{"compound": "tetragonal PbPr2Se4", "space_group": "I-42d", "method": "HSE06", "static dielectric constant": 46.5}